First-principles data

MS-PBEl gives ZrSSe [P21/m] (remark: doubtful: it includes the strain energy of another functional's geometry) an energy relative to the P3m1 structure of 0.35 meV/atom. LDA (VWN) predicts that ZnHfN2 [I41/amd] (remark: doubtful: it includes the strain energy of another functional's geometry) has an energy relative to the P3m1 structure of 71.75 meV/atom. r2SCAN+D3(BJ) gives AgGaS2 [R3m] an energy relative to the P3m1 structure of 33.19 meV/atom.